| compound | space group | case | functional | remark | result |
|---|---|---|---|---|---|
| Y3MnFeSb3O14 | R-3m | - | PBEsol | - | density of states within about 0.4 eV of the Fermi energy 0.255 states/eV per atom; spin polarization P close to the Fermi level -16.11 %; highest spin moment of any atom 4.382 μB |
| copper molybdate-III | P-1 | - | AM05 | - | density of states within about 0.4 eV of the Fermi energy 0.408 states/eV per atom; highest spin moment of any atom 0.002 μB |
| CrMnSb2O8 | Cmmm | - | AM05 | - | density of states within about 0.4 eV of the Fermi energy 0.220 states/eV per atom; spin polarization P close to the Fermi level 69.79 %; highest spin moment of any atom 3.528 μB |
| L12 PtNi3 | - | non-spin-polarized | GW (G0W0@PBEsol) | - | density of states within about 0.4 eV of the Fermi energy 2.263 states/eV per atom |
| Cu9In4 | P-43m | P = 2.5 GPa | r²SCAN | - | density of states within about 0.4 eV of the Fermi energy 0.179 states/eV per atom |
| AuCuBr6 | P3 | - | LDA | - | density of states within about 0.4 eV of the Fermi energy 1.037 states/eV per atom |
| MnFePtCo | Imm2 | -3.6% uniaxial strain along [100], other dimensions held | r²SCAN | - | density of states within about 0.4 eV of the Fermi energy 0.913 states/eV per atom; highest spin moment of any atom 3.270 μB |
| PuIn2 | Cmmm | biaxial ε∥ = +0.75%, (100) plane | HSE06 | not the ground state | density of states within about 0.4 eV of the Fermi energy 0.417 states/eV per atom |
| Ge7Si6C | R3m | at 4 GPa | PBEsol | - | density of states within about 0.4 eV of the Fermi energy 0.093 states/eV per atom |
| TaVSi6C8 | Pm | uniaxial strain ε = -3% along [100] | LAK | - | density of states within about 0.4 eV of the Fermi energy 0.175 states/eV per atom; spin polarization P close to the Fermi level 12.16 %; highest spin moment of any atom 0.865 μB |
| WSi2 | Pnma | - | rev-vdW-DF2 | - | density of states within about 0.4 eV of the Fermi energy 0.104 states/eV per atom |
| Y6O3N2 | C2/m | on the lattice of Sc6O3N2 | HSE06 | - | density of states within about 0.4 eV of the Fermi energy 0.235 states/eV per atom |
| Ti3VSi2N2 | P-3m1 | on the lattice of Ti3VAl2N2 | HSE06 | - | density of states within about 0.4 eV of the Fermi energy 0.415 states/eV per atom |
| FeMnCo2Pt8 | P-31m | at the lattice parameters of FeMnCo2Ni8 | PBEsol | doubtful: the cells may be in different spin or electronic states, so their differences needn't come from the stated change | density of states within about 0.4 eV of the Fermi energy 1.149 states/eV per atom; spin polarization P close to the Fermi level 15.93 %; highest spin moment of any atom 1.955 μB |
| Sn3Sb2Se6 | P-31m | - | rev-vdW-DF2 | - | density of states within about 0.4 eV of the Fermi energy 0.161 states/eV per atom |
| Co3Ag4Cu5 | P3m1 | - | rVV10 | - | density of states within about 0.4 eV of the Fermi energy 0.595 states/eV per atom; spin polarization P close to the Fermi level -47.33 %; highest spin moment of any atom 1.699 μB |
| NbPt3S3Se5 | P3m1 | uniaxial strain ∥ [0001]: +2.25%, transverse dimensions constant | GFN1-xTB (tight binding) | doubtful: this method may have relaxed the cell to another structure than the given one | density of states within about 0.4 eV of the Fermi energy 0.850 states/eV per atom; energy difference ΔE with respect to the unstrained lattice 5.890 meV per atom; uniaxial stress σ (positive in tension) 4.382 GPa |
| Ti2NbCo6Ni3 | R3m | - | LDA | - | density of states within about 0.4 eV of the Fermi energy 1.175 states/eV per atom |
| TaNb2WC4 | R-3m | ordered R-3m structure with 20% unlike-atom pairs | HSE06 | - | density of states within about 0.4 eV of the Fermi energy 0.302 states/eV per atom |
| Hf2Zr2S5Te3 | Pm | - | HSE06+D3(BJ) | - | density of states within about 0.4 eV of the Fermi energy 0.099 states/eV per atom |
| GeSn3S6Te2 | P3m1 | shear strain of +3.38% between the [11-20] and [1-100] directions | vdW-DF-cx | doubtful: the average over energy may be far from the value at the Fermi level itself, and can even change the other way | density of states within about 0.4 eV of the Fermi energy 0.267 states/eV per atom |
| PuSn2 | Cmmm | - | LDA | - | density of states within about 0.4 eV of the Fermi energy 2.411 states/eV per atom; highest spin moment of any atom 4.966 μB |
| Ta2Si5C7 | R3m | at the lattice parameters of Ti2Si5C7 | PBEsol | - | density of states within about 0.4 eV of the Fermi energy 0.222 states/eV per atom |
| Cu3AuAg2Zn8 | Pm | P = 10 GPa | WC | doubtful: the cell's symmetry or starting geometry may have kept it from a lower structure | density of states within about 0.4 eV of the Fermi energy 0.220 states/eV per atom |